Calculated properties

According to rev-vdW-DF2, solid Ru(C11H17)(C7H5F6) (C11H17 has SMILES CCc1c(C)c(C)[c-](C)c1C, C7H5F6 has SMILES C=C(C=C([CH2-])C(F)(F)F)C(F)(F)F) (crystal of discrete molecules, P21, 2 f.u. per primitive cell) (remark: this method missed its lab check on differences between like compounds; probably too high, as the crystal has no thermal expansion or disorder) has an entropy change from crystal to vapour at 298 K and a pressure of 1 bar of 209 J/(mol K).